Computed values

crystal	symmetry	case	functional	remark	result
orthorhombic Au2Ga	Pnma	-	GGA-PBEsol	-	density of electronic states g(E) within roughly 0.4 eV on either side of the Fermi level 0.254 states/eV per atom
monoclinic HfZrO4	Pm	SL with (m, n) = (3, 3)	HSE	-	mass per unit volume 8.234 g/cm^3; average distance from each atom to its closest neighbor 2.070 Å; lattice constant a 3.761 Å; cell parameter along the b axis 10.36 Å; c 5.182 Å; β (conventional cell) 90.08 °
monoclinic Ag2InGaO4	P2/m	SL with (m, n) = (1, 1)	r2SCAN+D4	doubtful: it includes the strain energy of another functional's geometry	E_form -1.4 eV/atom
triclinic LiCuSiS3	P1	SL with (m, n) = (2, 2)	DFT-LDA	-	harmonic mean of the directional hole effective masses 0.878 m_e
tetragonal CrHfC2	I4_1/amd	-	PBEsol+DMFT	-	maximum long-time d-shell magnetic moment in the paramagnetic phase 1.138 μB; largest instantaneous d-shell moment m_inst 2.206 μB; ratio of the quasiparticle effective mass to the band mass 2.287
orthorhombic Pd3Sn	Pmmn	-	mBEEF	-	density of electronic states g(E) within roughly 0.4 eV on either side of the Fermi level 0.397 states/eV per atom
trigonal Ru3AsP	P-3m1	SL with (m, n) = (2, 2)	PET-OMAD-S (machine-learned potential)	-	C44 110.5 GPa; Poisson's ratio (Voigt–Reuss–Hill average) 0.358; longitudinal sound velocity v_l (polycrystalline) 5.620 km/s; aggregate shear-wave velocity V_S 2.645 km/s; Debye temperature derived from elastic moduli 365.7 K
tetragonal MnCoZn2	P4/mmm	-	DFT-LDA	-	density of electronic states g(E) within roughly 0.4 eV on either side of the Fermi level 0.736 states/eV per atom; spin polarisation of the electronic states near the Fermi level -45.75 %; maximum local spin moment 2.796 μB; magnetocrystalline anisotropy energy (MAE, easy axis positive) -0.006 meV atom⁻¹; E_MCA/V (easy axis positive) -0.073 MJ/m³; atomic orbital magnetic moment (most magnetic element) 0.033 μB